| Formula | Space group | Method | Result |
|---|---|---|---|
| ordered Cs0.5K0.5InI4 | R-3, #148 | r2SCAN+rVV10 | per-atom electron population of the occupied Cs(5p) states 6.0; band center ε_5p − E_VBM of occupied Cs states -7.30 eV; per-atom electron population of the occupied K(3p) states 6.0; band center ε_3p − E_VBM of occupied K states -12.74 eV; per-atom electron population of the occupied In(5s) states 1.0; band center ε_5s − E_VBM of occupied In states -5.53 eV |
| Y6AuP2Se3 | C2/m, #12 | DFT (r2SCAN) | per-atom electron population of the occupied Y(4d) states 2.1; per-atom electron population of the occupied Au(5d) states 9.5; normalized first moment of the occupied Au 5d projected density of states about EF -5.38 eV; per-atom electron population of the occupied P(3p) states 4.0; normalized first moment of the occupied P 3p projected density of states about EF -3.21 eV; per-atom electron population of the occupied Se(4p) states 4.7 |
| Fe2Pt8In | C2/m, #12 | DFT (r2SCAN) | per-atom electron population of the occupied Fe(3d) states 6.4; normalized first moment of the occupied Fe 3d projected density of states about EF -3.95 eV; per-atom electron population of the occupied Pt(5d) states 9.0; normalized first moment of the occupied Pt 5d projected density of states about EF -3.44 eV; per-atom electron population of the occupied In(5s) states 1.1; normalized first moment of the occupied In 5s projected density of states about EF -7.01 eV |
| CaLaPdPt | Amm2, #38 | DFT (r2SCAN) | per-atom electron population of the occupied Pt(5d) states 9.2; normalized first moment of the occupied Pt 5d projected density of states about EF -3.09 eV |
| Y2InSi2 | P4/mbm, #127 | DFT (r2SCAN) | per-atom electron population of the occupied Si(3p) states 2.9; normalized first moment of the occupied Si 3p projected density of states about EF -3.30 eV |
| Eu3SbO7 | Cmcm, #63 | DFT (r2SCAN) | per-atom electron population of the occupied Eu(5d) states 1.1; band center ε_5d − E_VBM of occupied Eu states -3.18 eV; per-atom electron population of the occupied Eu(4f) states 6.2; band center ε_4f − E_VBM of occupied Eu states -1.21 eV; per-atom electron population of the occupied Sb(5s) states 0.7; band center ε_5s − E_VBM of occupied Sb states -8.50 eV |
| MnRh3 | Pmmn | DFT (r2SCAN) | per-atom electron population of the occupied Mn(3d) states 5.5; normalized first moment of the occupied Mn 3d projected density of states about EF -2.87 eV; per-atom electron population of the occupied Rh(4d) states 8.3; normalized first moment of the occupied Rh 4d projected density of states about EF -2.92 eV |
| Ta6VMn5 | Cmmm | DFT (r2SCAN) | per-atom electron population of the occupied Ta(5d) states 4.0; normalized first moment of the occupied Ta 5d projected density of states about EF -2.60 eV; per-atom electron population of the occupied V(3d) states 4.0; normalized first moment of the occupied V 3d projected density of states about EF -1.57 eV; per-atom electron population of the occupied Mn(3d) states 6.0; normalized first moment of the occupied Mn 3d projected density of states about EF -1.82 eV |
| Ba7Al4Si9 | Fmm2, #42 | DFT (r2SCAN) | per-atom electron population of the occupied Ba(5p) states 6.0; normalized first moment of the occupied Ba 5p projected density of states about EF -13.84 eV; per-atom electron population of the occupied Al(3p) states 2.4; normalized first moment of the occupied Al 3p projected density of states about EF -3.55 eV; per-atom electron population of the occupied Si(3p) states 3.4; normalized first moment of the occupied Si 3p projected density of states about EF -2.59 eV |
| TlBi2PuO8 | C2/m, #12 | DFT (r2SCAN) | per-atom electron population of the occupied O(2p) states 4.7; band center ε_2p − E_VBM of occupied O states -3.13 eV |
| UPt | Cmcm, #63 | DFT (r2SCAN) | per-atom electron population of the occupied U(6d) states 2.6; normalized first moment of the occupied U 6d projected density of states about EF -2.96 eV; per-atom electron population of the occupied U(5f) states 2.9; normalized first moment of the occupied U 5f projected density of states about EF -0.68 eV; per-atom electron population of the occupied Pt(5d) states 8.7; normalized first moment of the occupied Pt 5d projected density of states about EF -4.00 eV |
| Zr3Co2Sn3 | Cmcm, #63 | DFT (r2SCAN) | per-atom electron population of the occupied Sn(5p) states 3.0; normalized first moment of the occupied Sn 5p projected density of states about EF -3.23 eV |
| TcBr3 | Pmmn, #59 | r2SCAN+rVV10 | per-atom electron population of the occupied Tc(4d) states 5.7; band center ε_4d − E_VBM of occupied Tc states -2.69 eV; per-atom electron population of the occupied Br(4p) states 5.2; band center ε_4p − E_VBM of occupied Br states -3.76 eV |
| Ni2PtCu5 | I4/mmm | DFT (r2SCAN) | per-atom electron population of the occupied Ni(3d) states 8.9; normalized first moment of the occupied Ni 3d projected density of states about EF -1.39 eV; per-atom electron population of the occupied Pt(5d) states 9.3; normalized first moment of the occupied Pt 5d projected density of states about EF -3.26 eV; per-atom electron population of the occupied Cu(3d) states 9.8; normalized first moment of the occupied Cu 3d projected density of states about EF -2.70 eV |
| In11Se16 | P-4m2, #115 | r2SCAN+rVV10 | per-atom electron population of the occupied In(5s) states 1.0; normalized first moment of the occupied In 5s projected density of states about EF -7.05 eV; per-atom electron population of the occupied In(5p) states 1.6; per-atom electron population of the occupied Se(4p) states 4.5; normalized first moment of the occupied Se 4p projected density of states about EF -3.67 eV |
| La8Co3Rh2 | C2/m, #12 | DFT (r2SCAN) | per-atom electron population of the occupied Rh(4d) states 8.3; normalized first moment of the occupied Rh 4d projected density of states about EF -2.73 eV |
| La2Mg4RhPd | Amm2 | DFT (r2SCAN) | per-atom electron population of the occupied Pd(4d) states 9.5; normalized first moment of the occupied Pd 4d projected density of states about EF -3.37 eV |
| Ca3Au8Sn | R3m, #160 | DFT (r2SCAN) | per-atom electron population of the occupied Au(5d) states 9.8; normalized first moment of the occupied Au 5d projected density of states about EF -4.77 eV; per-atom electron population of the occupied Sn(5s) states 1.8; normalized first moment of the occupied Sn 5s projected density of states about EF -6.85 eV; per-atom electron population of the occupied Sn(5p) states 3.3; normalized first moment of the occupied Sn 5p projected density of states about EF -2.51 eV |
| Sr3P2 | Ia-3, #206 | r2SCAN+rVV10 | per-atom electron population of the occupied P(3p) states 5.0; band center ε_3p − E_VBM of occupied P states -0.48 eV |
| PtIn3Ga3Ge2 | P-62m, #189 | DFT (r2SCAN) | per-atom electron population of the occupied Ga(4s) states 1.2; normalized first moment of the occupied Ga 4s projected density of states about EF -5.87 eV; per-atom electron population of the occupied Ga(4p) states 1.9; normalized first moment of the occupied Ga 4p projected density of states about EF -4.44 eV; per-atom electron population of the occupied Ge(4s) states 1.4; normalized first moment of the occupied Ge 4s projected density of states about EF -8.10 eV |
| Hg3HfSe2Cl6 | P21/c | r2SCAN+rVV10 | per-atom electron population of the occupied Hg(5d) states 9.9; band center ε_5d − E_VBM of occupied Hg states -5.46 eV; per-atom electron population of the occupied Hf(5d) states 2.4; per-atom electron population of the occupied Se(4p) states 4.6; band center ε_4p − E_VBM of occupied Se states -1.81 eV; per-atom electron population of the occupied Cl(3p) states 5.5 |
| Ca2YZn4Ge4 | Immm | DFT (r2SCAN) | per-atom electron population of the occupied Ge(4p) states 3.9; normalized first moment of the occupied Ge 4p projected density of states about EF -3.09 eV |
| C16H19ClO2S | P-1 | r2SCAN+rVV10 | per-atom electron population of the occupied C(2p) states 2.8; band center ε_2p − E_VBM of occupied C states -4.91 eV; per-atom electron population of the occupied H(1s) states 0.7; band center ε_1s − E_VBM of occupied H states -5.09 eV; per-atom electron population of the occupied O(2p) states 4.5; band center ε_2p − E_VBM of occupied O states -4.13 eV |
| Hf2SnB | P6_3/mmc, #194 | DFT (r2SCAN) | per-atom electron population of the occupied B(2p) states 2.7; normalized first moment of the occupied B 2p projected density of states about EF -1.96 eV |